DFT results

When the (20-1) surface of K5CuO4 [P21/c] is calculated with r2SCAN+U (remark: perhaps lowered by a distortion), the γ_surf is 0.41 J/m^2.

When Cu4O3 [I41/amd, no. 141] (temperature: 300) is calculated with r2SCAN+U (remark: without scattering by spins), the r2SCAN+U Boltzmann-transport lattice thermal conductivity κl along the highest-κ direction at 300 K is 15.67 W/m·K, the average κL at 300 K without isotope scattering (r2SCAN+U, phonon BTE) is 14.16 W/m·K, the a-axis lattice thermal conductivity κ_lat at 300 K (r2SCAN+U, phonon BTE) is 15.67 W/m·K, the r2SCAN+U phonon thermal conductivity in the b direction at 300 K from the Boltzmann transport equation is 15.67 W/m·K and the κph ∥ c (300 K, BTE, r2SCAN with Hubbard U) is 9.88 W/m·K.

We ran DFT-r2SCAN on Ru2B [P42/mnm, no. 136] and found that its R(58.4 nm) from TDDFT is 24.4 %, its R(30.4 nm) from TDDFT is 0.99 %, its absorption length at 58.4 nm (TDDFT) is 5.6 nm and its absorption length at 30.4 nm (TDDFT) is 20.0 nm.

We ran DFT-PBEsol on W3B2 [Cmmm, no. 65] and found that its magnetic moment per atom is 0.00 μB per atom.

When Pt15Sn14S18 [R3, no. 146] (temperature: 300) is calculated with Boltzmann equation in PET-MAD, on a structure that the potential relaxed and DFT didn't, the average lattice thermal conductivity at 300 K from the Boltzmann transport equation with a machine-learned potential is 2.24 W/m·K, the κL along the highest-κL direction (BTE, MLIP, 300 K) is 2.28 W/m·K, the lowest principal lattice thermal conductivity (LTC) at 300 K from a phonon BTE calculation with a machine learning potential (MLP) is 2.22 W/m·K, the max/min LTC anisotropy at 300 K (MLIP-BTE) is 1.03, the average lattice thermal conductivity without isotope scattering at 300 K from the Boltzmann transport equation with a machine-learned interatomic potential is 2.25 W/m·K and the avg. phonon linewidth/frequency (300 K, BTE, ML potential) is 0.89 %.

We ran r2SCAN+rVV10 on the (10-10) surface of BPH6 [R3] and found that its γ_surf is 0.13 J/m^2.

We ran r2SCAN, for the best-conducting or the mean polarisation on ZnSc6S4 [Cmcm, no. 63] (remark: above a zero of ε1 at 2.55 eV that is too damped to count) and found that its energy of the lowest-lying plasmon mode for the most conducting or the mean polarization is 18.05 eV.

When Ag2Ni3Mn3FePd(PO4)6 [C2, no. 5] is calculated with r2SCAN+U, the site magnetic moment (max.) is 4.29 Bohr magnetons, the saturation magnetization is 0.00 T and the energetic preference for ferromagnetism over the lowest-lying alternative ordering is -7.5 meV per magnetic atom.

We ran r2SCAN+rVV10 on the (211) facet of Nb3Sb2Te5 [I-43m, no. 217] (remark: may be polar) and found that its γ_surf is 1.10 J/m^2.

We ran r2SCAN, without spin-orbit coupling on ZnBe2Te3 [P63mc, no. 186] and found that its electron effective mass is 0.46 mₑ.

We ran r2SCAN+D4 on the (110) facet of HBr [Pnma, no. 62] and found that its γ_surf is 0.09 J/m^2.

When BiFeO3 [Pna21, no. 33] is calculated with DFT-HSE06, the formation energy is -1.43 eV per atom.